Simulation summary

Hf3TiB4 [Cmmm, orthorhombic], under 12 GPa pressure by SevenNet-l3i5 (machine-learned potential) → atomic volume 12.7 Å^3/atom
In2Ga3YN6 [P3m1, trigonal], biaxial ε∥ = -1.5%, (0001) plane by PET-MAD-S 1.6+D3(BJ) (machine-learned potential) → ΔE vs. the undeformed cell 5.474 meV/atom, mean in-plane stress σ∥ (positive = tensile) -4.358 GPa
Ge3Si3N8 [Imm2, orthorhombic] by DFT (PBE) → static dielectric constant 14.7
YSc2InN4 [P4mm], at 7.5 GPa by mBJ → direction-averaged hole mass mh (harmonic mean) 0.471 m_0